Calculated properties

At the rev-vdW-DF2 level, the O_Si defect 1.4 Å beneath the Si-terminated MnP-type RhSi(011) surface (c > a > b cell setting, O does not stay on the site when relaxed) (remark: this method missed its lab check on pure metals) shows an energy to replace one silicon atom with oxygen, using gaseous H$_{2}$O minus H$_{2}$ as the source and solid silicon as the sink of 2.83 eV and a solute segregation energy (zero at the corresponding site 4.2 Å deep, negative where this site is more stable) of -1.05 eV. According to r²SCAN+rVV10 on rescaled rev-vdW-DF2 geometries, one Sb atom in Rh(100) (substitutional site, top surface layer) (remark: the same calculation in rev-vdW-DF2 missed its lab check on pure metals) has a reaction energy of Sb-for-Rh substitution by SbH$_{3}$ gas, with 3/2 H$_{2}$(g) and solid Rh as by-products of -3.76 eV and a solute segregation energy (zero at the corresponding site 3.7 Å deep, negative where this site is more stable) of -1.98 eV. At the r²SCAN+rVV10 on rescaled rev-vdW-DF2 geometries level, Mg substituting for one Si atom in the topmost atomic layer of Si-terminated C54 TiSi$_{2}$(111) (Mg relaxes to an off-site position, axes chosen so that a < b < c) (remark: the same calculation in rev-vdW-DF2 missed its lab check on pure metals; the clean surface is partly reconstructed) shows a substitutional energy of Mg at the Si site (μ_Mg and μ_Si from the pure solids) of 0.30 eV and a solute segregation energy (zero at the corresponding site 4.4 Å deep, negative where this site is more stable) of -1.08 eV. At the RPBE on rescaled rev-vdW-DF2 geometries level, a single Sb_Si defect 1.9 Å beneath the Si-terminated TaSi$_{2}$(10$\bar{1}$2) surface (remark: the same calculation in rev-vdW-DF2 missed its lab check on pure metals) shows a reaction energy of Sb-for-Si substitution by SbH$_{3}$ gas, with 3/2 H$_{2}$(g) and solid Si as by-products of 0.62 eV and a solute segregation energy (zero at the corresponding site 4.2 Å deep, negative where this site is more stable) of -0.13 eV. According to RPBE on rescaled rev-vdW-DF2 geometries, C substituting for one Al atom in the outermost atomic layer of Al-terminated Al$_{3}$Ti(110) (C moves off-site on relaxation) (remark: the same calculation in rev-vdW-DF2 missed its lab check on pure metals) has a C-on-Al formation energy E$_{form}$ (chemical potentials: gas-phase CH$_{4}$ − 2 H$_{2}$ for C, elemental solid for Al) of 3.36 eV and a solute segregation energy (zero at the corresponding site 5.4 Å deep, negative where this site is more stable) of -0.40 eV. At the rev-vdW-DF2 level, the Al$_{3}$Sc(111) slab with one N atom substituted at the Sc site 0.2 Å below its Al/Sc-terminated surface (N moves off-site on relaxation) (remark: this method missed its lab check on pure metals; run without spin, though it may be magnetic; metastable, as a structure with a displaced host atom lies lower) shows a reaction energy of N-for-Sc substitution by NH$_{3}$ gas, with 3/2 H$_{2}$(g) and solid Sc as by-products of 1.85 eV and a solute segregation energy (zero at the corresponding site 4.9 Å deep, negative where this site is more stable) of -0.38 eV. According to BEEF-vdW on rescaled rev-vdW-DF2 geometries, Ni_Al in the surface plane of γ-TiAl(110) (Al termination) (orientation given in four-atom-cell notation) (remark: the same calculation in rev-vdW-DF2 missed its lab check on pure metals) has a substitutional formation energy referenced to ferromagnetic solid Ni and to solid Al of 0.25 eV and a solute segregation energy (zero at the corresponding site 5.5 Å deep, negative where this site is more stable) of -0.11 eV. At the RPBE on rescaled rev-vdW-DF2 geometries level, one Mn atom in Cu(111) (substitutional site, top surface layer) (remark: the same calculation in rev-vdW-DF2 missed its lab check on pure metals) shows an energy change on replacing one Cu with Mn (free-atom Mn and solid Cu references) of -2.91 eV and a solute segregation energy (zero at the corresponding site 4.1 Å deep, negative where this site is more stable) of 0.05 eV.